First-principles data

Formula  Symmetry  Case  Functional  Remark  Surface energy γ [J/m^2]  measured
(010) Na2CoSnO4 surface  C2/m  4.7 Å film  r2SCAN meta-GGA  doubtful: it includes the strain energy of another functional's geometry  1.36  -
MgScSe2I  I-4m2  (100) surface, 4.3 Å film  rev-vdW-DF2  doubtful: it includes the strain energy of another functional's geometry  0.25  -
(001) body-centered tetragonal In surface  -  15.7 Å film  r2SCAN+D3(BJ)  doubtful: it includes the strain energy of another functional's geometry  0.56  In (I4/mmm): mean surface energy 0.6 J/m²
Pt2GeSi  Pmc21  (010) surface, 6.1 Å film  AM05  doubtful: it includes the strain energy of another functional's geometry  1.85  -
(11-20) SiC3 surface  R3m  7.1 Å film  PBE+D3(BJ)  doubtful: it includes the strain energy of another functional's geometry  2.60  -
(010) Fe3Co2 surface  Fmmm  7.9 Å film  EAM (force field)  -  1.71  -
(110) zincblende InSb surface  -  9.3 Å film  r2SCAN meta-GGA  doubtful: it includes the strain energy of another functional's geometry  0.44  -
CdO  Fm-3m  (110) surface, 5.1 Å film  DFT-LDA  -  1.85  CdO (Fm-3m): mean surface energy 0.5 J/m² (rough surface enthalpy from heat of dissolution of powder, heat of solution calorimetry)
(001) rutile-type SiO2 surface  -  8.0 Å film  r2SCAN+D3(BJ)  -  3.08  SiO2 (amorphous): mean surface energy 0.259 J/m² (296 K, surface in air, HF solution calorimetry)
(0001) MoPb2 surface  P6222  10.1 Å film  EAM (force field)  -  -0.20  -
(11-20) ordered ZrPtGe0.5Si0.5 surface  R3m  6.5 Å film  PET-OMat-S+D3(BJ) (machine-learned potential)  -  2.30  -
(11-20) ordered Hg0.25Mg0.75S0.5Se0.5 surface  P3m1  4.1 Å film  r2SCAN+D3(BJ)  doubtful: it includes the strain energy of another functional's geometry  0.38  -
(010) ordered Al0.5Ga0.5P0.5As0.5 surface  Pmc21  13.6 Å film  MS2  doubtful: it includes the strain energy of another functional's geometry  0.67  -
(001) W2Mo surface  Fmmm  13.5 Å film  DFT (PBEsol)  doubtful: it includes the strain energy of another functional's geometry  3.49  -
(110) MoCu2Al surface  P4/mmm  3.9 Å film  DFT-LDA  doubtful: it includes the strain energy of another functional's geometry  1.92  -
(010) CaAg surface  Cmcm  11.4 Å film  r2SCAN meta-GGA  doubtful: it includes the strain energy of another functional's geometry  0.58  -
WGeSi  C2/m  (100) surface, 8.3 Å film  revPBE  doubtful: it includes the strain energy of another functional's geometry  1.74  -
(100) ordered Si0.5Ge0.5O2 surface  P21  8.8 Å film  DFT (PBE)  -  1.19  -
(100) In2GaSb3 surface  I-4m2  4.5 Å film  DFT-LDA  doubtful: it includes the strain energy of another functional's geometry  0.51  -
(110) zincblende GaN surface  F-43m  11.1 Å film  optB86b-vdW  doubtful: it includes the strain energy of another functional's geometry  2.10  -
(111) L12 Ag3Au surface  Pm-3m  9.4 Å film  EAM (force field)  -  0.94  -
(110) Ti4AgCu surface  P4/mmm  4.1 Å film  EAM (force field)  -  1.41  -
(100) ordered TiGe0.5Si1.5 surface  C2  4.2 Å film  DFT (PBEsol)  -  1.74  -
(10-10) hcp Re surface  -  11.9 Å film  DFT (PBEsol)  -  3.29  -